{"compound": "reaction Mo(CH2CHCH2)Cp(CO)2* → Mo(CH2CHCH2)Cp(CO)* + CO* on Mo(321) precovered with 1.8 CH2CHCH2 per nm²", "system": "1.67 nm² cell", "method": "rev-vdW-DF2", "remark": "this method missed its lab check on clean surfaces' barriers; the layer rearranges into a higher form than its reference, and a lower one may exist; an adsorbate's ring lies on the surface, and has nearly left its metal; the search may have missed a lower arrangement of the layer", "activation barrier from the adsorbed reactant [eV]": 0.42}
{"compound": "elementary step CCCHCHCHCO* + * → CHCHCHCC* + CO* on Ir(100)", "method": "r²SCAN+rVV10//rev-vdW-DF2", "remark": "the same calculation in rev-vdW-DF2 missed its lab check", "activation barrier from the adsorbed reactant [eV]": 0.42}
{"compound": "F-transfer step from adsorbed PF₂ to the Rh(100) surface, PF₂* → PF* + F*", "method": "r²SCAN+rVV10//rev-vdW-DF2", "remark": "the same calculation in rev-vdW-DF2 missed its lab check", "activation barrier from the adsorbed reactant [eV]": 0.45}